Calculated properties

At the r2SCAN level, RbIn(SeO3)2 (Pnma, no. 62) shows a shear elastic modulus of 20.6 GPa, an elastic modulus (E) of 51.8 GPa, a ν of 0.26, a ρ_calc of 4.40 g cm⁻³, a bulk modulus of 29.6 GPa and a universal anisotropic index of 1.8.
According to r2SCAN+rVV10, Cs3La2PuS6 (C2/m, no. 12) has a volume per atom of 31.6 Å3/atom.